{"compound": "gas-phase ligand-exchange reaction ZrF4 + BCl3 → ZrClF3 + BCl2F", "method": "ωB97M-V//ωB97X-D3(BJ)", "remark": "not checked against measurements", "Δ_rH(298 K) [kJ/mol]": -37.6, "ΔG_rxn (100 °C, 1 bar) [kJ/mol]": -45.1, "ΔG_rxn (200 °C, 1 bar) [kJ/mol]": -47.0, "ΔG_rxn (300 °C, 1 bar) [kJ/mol]": -48.8, "ΔG_rxn (400 °C, 1 bar) [kJ/mol]": -50.5}
{"compound": "gas-phase proton-transfer reaction SiCl4 + CH3C(O)OH → SiCl3OC(CH3)(O) + HCl", "method": "PW6B95-D3(BJ)//ωB97X-D3(BJ)", "Δ_rH(298 K) [kJ/mol]": 0.3}
{"compound": "the gas-phase reaction MoOF4 + SiH(NH2)3 → MoH(OSi(NH2)3)F4", "system": "second reactant: a molecular model of a hydride on nitride; surface modeled: silicon nitride", "method": "ωB97M-V//ωB97X-D3(BJ)", "remark": "not checked against measurements; the new group bends back onto the metal, which a surface may not allow", "Δ_rH(298 K) [kJ/mol]": -42.1, "ΔG_rxn (100 °C, 1 bar) [kJ/mol]": 29.5, "ΔG_rxn (200 °C, 1 bar) [kJ/mol]": 49.0, "ΔG_rxn (300 °C, 1 bar) [kJ/mol]": 68.3, "ΔG_rxn (400 °C, 1 bar) [kJ/mol]": 87.4}
{"compound": "gas-phase formation of SiBr3SiCl3 and HBr from SiBr4 and SiHCl3 by silylation", "method": "PBE0-D3(BJ)//ωB97X-D3(BJ)", "remark": "not checked against measurements", "Δ_rH(298 K) [kJ/mol]": 65.5}
{"compound": "the gas-phase ligand exchange ReCl5 + AlI3 → ReCl4I + AlClI2", "method": "CCSD(T)//ωB97X-D3(BJ)", "remark": "not checked against measurements; strong spin-orbit coupling is left out", "Δ_rH(298 K) [kJ/mol]": -32.1}
{"compound": "the gas-phase ligand exchange HfCl4 + In(CH3)3 → Hf(CH3)Cl3 + In(CH3)2Cl", "method": "ωB97M-V//ωB97X-D3(BJ)", "remark": "not checked against measurements", "Δ_rH(298 K) [kJ/mol]": 21.5, "ΔG_rxn (100 °C, 1 bar) [kJ/mol]": 18.1, "ΔG_rxn (200 °C, 1 bar) [kJ/mol]": 16.7, "ΔG_rxn (300 °C, 1 bar) [kJ/mol]": 15.3, "ΔG_rxn (400 °C, 1 bar) [kJ/mol]": 13.8}
{"compound": "gas-phase proton-transfer reaction B(CH3)3 + HI → BI(CH3)2 + CH4", "method": "ωB97M-V//ωB97X-D3(BJ)", "Δ_rH(298 K) [kJ/mol]": -67.6, "ΔG_rxn (100 °C, 1 bar) [kJ/mol]": -68.2, "ΔG_rxn (200 °C, 1 bar) [kJ/mol]": -68.7, "ΔG_rxn (300 °C, 1 bar) [kJ/mol]": -69.2, "ΔG_rxn (400 °C, 1 bar) [kJ/mol]": -69.6}
{"compound": "abstraction reaction RuCl2(CO)3 + SiCl3 → RuCl(CO)3 + SiCl4 in the gas phase", "method": "CCSD(T)//ωB97X-D3(BJ)", "remark": "the same calculation in ωB97M-V missed its lab check on transition metals' reaction enthalpies", "Δ_rH(298 K) [kJ/mol]": -163.6}
{"compound": "the gas-phase protolysis Rh(Me-amd)(CO)2 + PH3 → Rh(PH2)(CO)2 + HMe-amd", "system": "HMe-amd: N,N'-dimethylacetamidine, Me-amd: N,N'-dimethylacetamidinate", "method": "PW6B95-D3(BJ)//ωB97X-D3(BJ)", "remark": "the same calculation in ωB97M-V missed its lab check on transition metals' reaction enthalpies", "Δ_rH(298 K) [kJ/mol]": 81.2}
{"compound": "gas-phase proton-transfer reaction SiH2I2 + PH3 → PH2SiHI2 + H2", "method": "r2SCAN-D4//ωB97X-D3(BJ)", "Δ_rH(298 K) [kJ/mol]": -19.5}
{"compound": "gas-phase oxidative addition Ru(PhEt) + H2S → RuH(PhEt)(SH)", "system": "PhEt: ethylbenzene", "method": "PBE0-D3(BJ)//ωB97X-D3(BJ) (ωB97X-V for some structures)", "remark": "the same calculation in ωB97M-V missed its lab check on transition metals' reaction enthalpies", "Δ_rH(298 K) [kJ/mol]": -239.3}
{"compound": "gas-phase ligand-exchange reaction HfH3F + SiH4 → HfH4 + SiH3F", "method": "PW6B95-D3(BJ)//ωB97X-D3(BJ)", "remark": "not checked against measurements", "Δ_rH(298 K) [kJ/mol]": 130.6}
{"compound": "gas-phase ligand-exchange reaction WOF4 + SiH2Cl2 → WH(O)F3 + SiHCl2F", "method": "PBE0-D3(BJ)//ωB97X-D3(BJ)", "remark": "not checked against measurements", "Δ_rH(298 K) [kJ/mol]": -7.2}
{"compound": "vapor-phase protonolysis of Al(CH3CH(CH3)O)(CH3)2 with PH3, yielding Al(CH3CH(CH3)O)(CH3)(PH2) + CH4", "method": "ωB97M-V//ωB97X-D3(BJ)", "Δ_rH(298 K) [kJ/mol]": -44.2, "ΔG_rxn (100 °C, 1 bar) [kJ/mol]": -36.3, "ΔG_rxn (200 °C, 1 bar) [kJ/mol]": -34.4, "ΔG_rxn (300 °C, 1 bar) [kJ/mol]": -32.4, "ΔG_rxn (400 °C, 1 bar) [kJ/mol]": -30.4}
{"compound": "the gas-phase oxidative addition Pt(CH3)2(CO)2 + Si2H6 → Pt(SiH3)2(CH3)2(CO)2", "method": "r2SCAN-D4//ωB97X-D3(BJ)", "remark": "the same calculation in ωB97M-V missed its lab check on transition metals' reaction enthalpies", "Δ_rH(298 K) [kJ/mol]": -9.7}
{"compound": "the gas-phase ligand exchange AlH(CH3CH(CH3)O)(CH3) + BH3 → AlH2(CH3CH(CH3)O) + BH2CH3", "method": "r2SCAN-D4//ωB97X-D3(BJ)", "remark": "not checked against measurements", "Δ_rH(298 K) [kJ/mol]": -10.0}
{"compound": "gas-phase proton-transfer reaction Sn(OH)3Cl + H2O → Sn(OH)4 + HCl", "method": "r2SCAN-D4//ωB97X-D3(BJ)", "Δ_rH(298 K) [kJ/mol]": 56.7}
{"compound": "addition reaction W((CH3)3CN)2(N(CH3)2)2 + NH3 → W((CH3)3CNH)((CH3)3CN)(N(CH3)2)2(NH2) in the gas phase", "method": "r2SCAN-D4//ωB97X-D3(BJ)", "remark": "not checked against measurements", "Δ_rH(298 K) [kJ/mol]": -4.4}
{"compound": "gas-phase ligand exchange TaH3Cp2 + Al(CH3)3 → TaH3(CH3)Cp + Al(CH3)2Cp", "method": "r2SCAN-D4//ωB97X-D3(BJ)", "remark": "not checked against measurements", "Δ_rH(298 K) [kJ/mol]": 181.2}
{"compound": "gas-phase abstraction Ru(MeCp)2 + OH → Ru(cyclo[C(CH2)CHCHCHCH])(MeCp) + H2O", "method": "PBE0-D3(BJ)//ωB97X-D3(BJ)", "remark": "the same calculation in ωB97M-V missed its lab check on transition metals' reaction enthalpies", "Δ_rH(298 K) [kJ/mol]": -104.0}
{"compound": "vapor-phase SiCl2 insertion into a bond of RuF5 producing Ru(SiCl2F)F4", "method": "ωB97M-V//ωB97X-D3(BJ)", "remark": "this method missed its lab check on transition metals' reaction enthalpies; a species has a lower, rearranged form", "Δ_rH(298 K) [kJ/mol]": -430.2, "ΔG_rxn (100 °C, 1 bar) [kJ/mol]": -370.1, "ΔG_rxn (200 °C, 1 bar) [kJ/mol]": -352.9, "ΔG_rxn (300 °C, 1 bar) [kJ/mol]": -335.7, "ΔG_rxn (400 °C, 1 bar) [kJ/mol]": -318.5}
{"compound": "the gas-phase protolysis RuCp2 + PH3 → Ru(PH2)Cp + CpH", "method": "ωB97M-V//ωB97X-D3(BJ)", "remark": "this method missed its lab check on transition metals' reaction enthalpies", "Δ_rH(298 K) [kJ/mol]": 254.1, "ΔG_rxn (100 °C, 1 bar) [kJ/mol]": 232.0, "ΔG_rxn (200 °C, 1 bar) [kJ/mol]": 226.2, "ΔG_rxn (300 °C, 1 bar) [kJ/mol]": 220.3, "ΔG_rxn (400 °C, 1 bar) [kJ/mol]": 214.4}
{"compound": "the gas-phase ligand exchange PtH2F4 + SiH4 → PtH3F3 + SiH3F", "method": "CCSD(T)//ωB97X-D3(BJ)", "remark": "not checked against measurements; a species has a lower, rearranged form; strong spin-orbit coupling is left out", "Δ_rH(298 K) [kJ/mol]": 129.0}
{"compound": "the gas-phase insertion CrO2Cl2 + SiF2 → CrO2(SiClF2)Cl", "method": "PW6B95-D3(BJ)//ωB97X-D3(BJ)", "remark": "the same calculation in ωB97M-V missed its lab check on transition metals' reaction enthalpies; a species has a lower, rearranged form", "Δ_rH(298 K) [kJ/mol]": -173.7}
{"compound": "gas-phase ligand-exchange reaction Sn(CH3)4 + AlCl3 → Sn(CH3)3Cl + Al(CH3)Cl2", "method": "r2SCAN-D4//ωB97X-D3(BJ)", "remark": "not checked against measurements", "Δ_rH(298 K) [kJ/mol]": 6.6}
{"compound": "gas-phase silylation Ti(N(CH3)2)2Cl2 + Si2H6 → Ti(N(CH3)2)(SiH3)Cl2 + SiH3N(CH3)2", "method": "CCSD(T)//ωB97X-D3(BJ)", "remark": "not checked against measurements", "Δ_rH(298 K) [kJ/mol]": 72.0}
{"compound": "gas-phase abstraction Al(CH3CH(CH3)O)(CH3)2 + Cl → Al(CH3CH(CH3)O)(CH2)(CH3) + HCl", "method": "PBE0-D3(BJ)//ωB97X-D3(BJ)", "Δ_rH(298 K) [kJ/mol]": -20.2}
{"compound": "Al(CH3)2Cl + (CH3)3CNH2 → Al((CH3)3CNH)(CH3)2 + HCl (protonolysis, gas phase)", "method": "PW6B95-D3(BJ)//ωB97X-D3(BJ)", "Δ_rH(298 K) [kJ/mol]": 76.6}
{"compound": "gas-phase proton-transfer reaction SiHCl2OCH3 + CH3OH → SiCl2(OCH3)2 + H2", "method": "PBE0-D3(BJ)//ωB97X-D3(BJ)", "Δ_rH(298 K) [kJ/mol]": -98.6}
{"compound": "gas-phase oxidative addition Ru(PhEt) + Cl2 → Ru(PhEt)Cl2", "system": "PhEt: ethylbenzene", "method": "r2SCAN-D4//ωB97X-D3(BJ) (ωB97X-V for some structures)", "remark": "the same calculation in ωB97M-V missed its lab check on transition metals' reaction enthalpies", "Δ_rH(298 K) [kJ/mol]": -541.3}
{"compound": "gas-phase addition MoO2Cl2 + SiH3N(CH3)2 → MoO(N(CH3)2)(SiH3O)Cl2", "method": "PW6B95-D3(BJ)//ωB97X-D3(BJ)", "remark": "not checked against measurements", "Δ_rH(298 K) [kJ/mol]": -81.2}
{"compound": "gas-phase ligand-exchange reaction ZrHF3 + AlH3 → ZrH2F2 + AlH2F", "method": "CCSD(T)//ωB97X-D3(BJ)", "remark": "not checked against measurements", "Δ_rH(298 K) [kJ/mol]": 43.0}